Calculated properties

Task: estimate the r²SCAN+rVV10 shifted to the HSE06 gap result for hexagonal NpCsS2 in P6_3/mmc.
Answer: computed optical absorption onset relative to E_g 0.04 eV, direct-transition absorption onset at α = 10 × 10⁴ cm⁻¹ 1.77 eV, direct optical absorption coefficient α at λ = 589 nm 23 per μm and ideal solar cell efficiency η (thickness L = 0.5 μm, direct absorption) 31.5 %

Task: estimate the r2SCAN meta-GGA result for tetragonal vanadium antimonate in I4_1md.
Answer: number of electrons in occupied 2p states per O atom 5.0 and occupied O 2p band center relative to the valence band maximum -5.07 eV

Q: What does r2SCAN meta-GGA give for rhombohedral AuPd2Ba in R-3m?
A: The heat of formation is -0.6 eV per atom.

Task: estimate the r2SCAN meta-GGA result for hexagonal In3AuPd2Sc3 in P-62m.
Answer: number of electrons in occupied 5s states per In atom 1.2, barycentre of the filled part of the In 5s band referenced to the Fermi energy -5.95 eV, number of electrons in occupied 5p states per In atom 2.5 and barycentre of the filled part of the In 5p band referenced to the Fermi energy -2.66 eV

Q: What does r2SCAN meta-GGA give for the 193Ir Mössbauer spectrum of tetragonal ZnAuIr in P4/nmm?
A: The isomeric shift of iridium referred to Ir metal is -0.27 mm/s.

Q: What does r2SCAN meta-GGA give for Eu2TcH6 in Fm-3m?
A: The computed band gap is 0.0 eV.

Q: What does r2SCAN meta-GGA give for Ti2Ga3Al3 in Pmmm?
A: The mean Bader charge on titanium atoms is 1.01 e, the mean Bader charge on gallium atoms is -1.00 e and the mean Bader charge on aluminum atoms is 0.33 e.

Task: estimate the r2SCAN meta-GGA result for HfCo3P2 in C2/m.
Answer: cell volume per atom 12 A^3/atom

Task: estimate the r2SCAN meta-GGA result for CaZr3N4 in P63/mmc.
Answer: avg. Bader vol. (Ca) 11.9 Å^3, avg. Bader vol. (Zr) 11.3 Å^3 and avg. Bader vol. (N) 13.8 Å^3

Q: What does r²SCAN+U give for CsZnMoF6 in Imma?
A: The cell volume per atom is 17 A^3/atom.

Q: What does r2SCAN meta-GGA give for trigonal Al2Pd3NiLa2 in P3m1?
A: The number of electrons in occupied 5d states per La atom is 2.0, the barycentre of the filled part of the La 5d band referenced to the Fermi energy is -2.45 eV, the number of electrons in occupied 4f states per La atom is 0.2, the barycentre of the filled part of the La 4f band referenced to the Fermi energy is -2.13 eV, the number of electrons in occupied 3d states per Ni atom is 8.9 and the barycentre of the filled part of the Ni 3d band referenced to the Fermi energy is -1.72 eV.

Q: What does r²SCAN+rVV10 give for tetragonal PdCrN4H12O4 in I4_1/amd?
A: The main component V_zz of the EFG tensor at Cr is 0.38 ×10²¹ V/m², the quadrupole asymmetry parameter for chromium is 0.00, the Cr quadrupolar coupling constant C_Q (absolute value) is 1.37 MHz, the max. NQR freq. (Cr) is 0.685 MHz, the main component V_zz of the EFG tensor at O is 3.12 ×10²¹ V/m² and the quadrupole asymmetry parameter for oxygen is 0.08.